formula; case; functional; remark; result
the gas-phase ligand exchange SiHCl3 + SiH3N(CH3)2 → SiCl3N(CH3)2 + SiH4; -; ωB97M-V//ωB97X-D3(BJ); "not checked against measurements; part of the path wasn't followed, so the barrier may be higher"; activation enthalpy at 298 K (from separated reactants, singlet path) 77.8 kJ/mol
gas-phase reaction Hf(CH3)2Cp2 + cyclo[OSiH2OSiH2OSiH2OSiH2] → Hf(OSiH2OSiH2OSiH2OSiH2CH3)(CH3)Cp2; "second reactant: a molecular model of a siloxane ring of four Si; surface modeled: silica"; r2SCAN-D4//ωB97X-D3(BJ); not checked against measurements; activation enthalpy at 298 K (from separated reactants, singlet path) 73.9 kJ/mol
gas-phase reaction MoI3 + NH3 → MoI2(NH2) + HI; -; CCSD(T)//PBE0-D3(BJ); "not checked against measurements; the barrier from the reactants' complex may be much higher"; activation enthalpy at 298 K (one step, from separated reactants) 73.4 kJ/mol
Co(TMEDA)Cl2 + Si2H6 → CoH(TMEDA)Cl + SiH3SiH2Cl (ligand exchange, gas phase); tmeda: tetramethylethylenediamine; PBE0-D3(BJ)//ωB97X-D3(BJ); "not checked against measurements; the saddle lies below the separated products"; activation enthalpy at 298 K (from separated reactants, quartet path) 88.0 kJ/mol
gas-phase ligand exchange between B(CH3)3 and AlCl3 to form BCl(CH3)2 and Al(CH3)Cl2; -; CCSD(T)//ωB97X-D3(BJ); "not checked against measurements; the saddle lies below the separated products"; activation enthalpy at 298 K (from separated reactants, singlet path) 26.2 kJ/mol
gas-phase reaction RhCp(chd) + NH3 → Rh(NH2)(chd) + CpH; chd: 1,3-cyclohexadiene; ωB97M-V; "not checked against measurements; the saddle lies below the separated products; the barrier from the reactants' complex may be much higher"; "activation enthalpy at 298 K (one step, from separated reactants) 169.4 kJ/mol; Gibbs energy of activation at 298 K and 1 bar (one step, from separated reactants) 215 kJ/mol; Gibbs energy of activation at 500 K and 1 bar (one step, from separated reactants) 246 kJ/mol; Gibbs energy of activation at 700 K and 1 bar (one step, from separated reactants) 278 kJ/mol; activation entropy at 298 K and 1 bar (one step, from separated reactants) -152 J/(mol K)"
gas-phase reaction Sn(iPr)(NMe2)3 + HF → Sn(iPr)F(NMe2)2 + HNMe2; -; r2SCAN-D4//PBE0-D3(BJ); "not checked against measurements; the reactants first form a complex; the barrier from the reactants' complex may be much higher"; activation enthalpy at 298 K (one step, from separated reactants) -76.0 kJ/mol
gas-phase ligand exchange between IrF6 and AlCl3 to form IrClF5 and AlCl2F; -; ωB97M-V//ωB97X-D3(BJ); "not checked against measurements; strong spin-orbit coupling is left out"; activation enthalpy at 298 K (from separated reactants, quartet path) 16.5 kJ/mol